DFT results

Compound & Case & Theory & Remark & Stable defect charge state q from VBM to CBM of Si [e] \\
\hline
Si dangling bond (backed by three Si) with added H near the interface of SiO2 on Si(001) (model 3) & at a depth of 0.9 Å in the Si from interface 2 & DFT (r2SCAN) & one site in one model; shallow levels aren't counted; a lower structure may be missing & 0.00 \\